Simulation summary

Formula; Symmetry; System; Method; Remark; Result
CoPd₄Al₅(110) slab; P4/mmm; 8.5 Å film; HSE06 hybrid DFT; -; net moment 0.14 μB/atom
quartz (SiO₂); P3₁21; neutral silicon monovacancy (VSi), 27-atom cell; r2SCAN+D4; -; "net spin moment of the cell 4 μB; largest spin moment on one atom 0.830 μB"
Rh₂NiGa₃; P4/mmm; aluminum substituting for gallium (AlGa) (14-fold site), 1 in 12; MACE-MPA-0 (machine-learned potential); -; substitution energy -0.70 eV
ordered Mg₀.₅Zn₀.₅S; P4̄m2; neutral sulfur monovacancy (VS), under +1.5% of biaxial strain in the (001) plane, 32-atom cell; RS-DDH; -; "calculated widest gap near the Fermi level 3.166 eV; calculated gap between filled and empty levels 3.166 eV"
Ba₂V₂O₇; C2/m; -; r2SCAN+rVV10; doubtful; mean electron mass 2.42 m_e
Fe2CoNi3; P-3m1; -; HSEsol; -; "density of states within about 0.2 eV of the Fermi level 0.641 states/eV per atom; spin polarisation near the Fermi level -68.69 %; largest spin moment on one atom 3.101 μB"
Ca₄LaSe₅; -; thin (001)-oriented layer, about 15 Å thick ({100} on the underlying cubic axes), with Zn for the outermost Ca; HSE06 hybrid DFT; -; calculated band gap 0.00 eV
Pb2CdS3; Imm2; -; DFT (PBEsol); without LO-TO splitting; top optical phonon 265 cm-1
TiNbSi₂As₂; P4mm; neutral silicon monovacancy (VSi), 24-atom cell; PBEsol+SOC; -; density of states within about 0.4 eV of the Fermi level 0.382 states/eV per atom
anti-CdI2-type Ti2O; P-3m1; Pb substituting for Ti, 1 in 18; r2SCAN meta-GGA; -; substitution energy 3.65 eV
YAu2Ga2; P4/nmm; (100) surface, 10.6 Å film; r2SCAN meta-GGA; -; density of states within about 0.2 eV of the Fermi level 0.479 states/eV per atom
Ni₃CuAl₂(110) slab; P4/mmm; 6.1 Å film; r2SCAN meta-GGA; -; density of states within about 0.2 eV of the Fermi level 0.438 states/eV per atom